{"compound": "AlHg2CuSe4", "space_group": "I-42m", "method": "hybrid DFT (HSE06)", "calculated band gap [eV]": 0.87}
{"compound": "V2Se3(20-1) slab", "space_group": "C2/m", "method": "r²SCAN+rVV10", "surface energy [J/m²]": 0.18}